Simulation summary

[WC] Co₂ZrP₂ (I4/mmm, tetragonal): net spin moment = 0.19 μB per atom
[rVV10] C₃H₅N₉ (P-1, triclinic), P = 4.5 GPa (remark: doubtful): hole effective mass (harmonic mean over directions) = 4.685 m_e
[GGA-PBEsol] NbTaN (Cm, monoclinic), -0.75% isotropic strain within the (001) plane: average volume per atom = 13.0 Å3/atom
[TASK] ZrMn4In (F-43m), spins parallel: DOS within ~0.2 eV of EF = 0.789 states/eV per atom, spin polarization P close to the Fermi level = -35.66 %, highest spin magnetic moment among all atomic sites = 3.388 μB
[r²SCAN] AlB2-type CrB2 (P6/mmm): theoretical density = 5.199 g/cm3, mean nearest-neighbor separation = 1.915 Å, a-axis lattice constant = 2.981 Å, lattice constant c = 3.056 Å, mean bond length between the Cr site and its 12 nearest neighbours = 2.301 Å; vs measured: density = 5.2 g/cm³ (theoretical density), a = 2.969, c = 3.066 Å (θ, AlB2 type)
[PET-OMat-S (machine-learned potential)] AlRuLa₃ (Fmmm, orthorhombic): lowest Γ-point phonon frequency excluding acoustic modes (imaginary reported as negative) = 42.78 1/cm
[r²SCAN] IrCeGe₃ (I4mm, tetragonal) (remark: doubtful: it includes the strain energy of another functional's geometry): formation energy from the elements = -0.70 eV/atom
[GGA-PBEsol] Al₃In₄NAs₆ (R3m, rhombohedral), +3% isotropic strain within the (0001) plane: average volume per atom = 25.0 Å3/atom
[MACE-MPA-0 (machine-learned potential)] HfCuMgO₄ (Imma, orthorhombic): lowest Γ-point phonon frequency excluding acoustic modes (imaginary reported as negative) = 59.90 1/cm
[OFR2] ErCuO3 (R-3c) (remark: not the ground state; doubtful: it includes the strain energy of another functional's geometry): formation energy from the elements = -2.05 eV/atom
[G0W0+BSE] C₁₆H₁₁IO (P1, triclinic): binding energy Eb of the lowest-energy direct exciton = 1.723 eV, energy of the first bright exciton = 3.393 eV
[GGA-PBEsol] TaAg₃S₃Te (R3m, rhombohedral): hole effective mass (harmonic mean over directions) = 0.622 m_e, arithmetic mean of the Voigt and Reuss shear moduli = 13.68 GPa, VRH Young's modulus = 35.20 GPa, elastic modulus C11 = 49.27 GPa, elastic modulus C12 = 18.87 GPa